Calculated properties

| compound | system | theory | remark | result |
|---|---|---|---|---|
| vacancy on the Ga site near the interface of Al2O3 and In0.5Ga0.5As (110) | 1.0 Å into the In0.5Ga0.5As from interface 1, the upper (110) face of In0.5Ga0.5As against Al2O3, at a site bonded to 3 As + 1 O | HISS | one site in one model; one charge is only metastable; includes a wider rearrangement of the stack; not converged with the cell's size; the same calculation in HSE06 missed its lab check | trap energy ET − EV for the -1/-3 transition, with respect to the In0.5Ga0.5As valence band 1.14 eV |
| interstitial H near the pseudomorphic In0.5Ga0.5As/InP(001) interface | 1.1 Å into the InP from interface 1, bonded to 1 P at charge +1, bonded to 2 In at charge -1 | TASK | one site in one model; its depth differs with its charge; the same calculation in HSE06 missed its lab check | trap energy ET − EV for the +1/-1 transition, with respect to the In0.5Ga0.5As valence band 0.71 eV |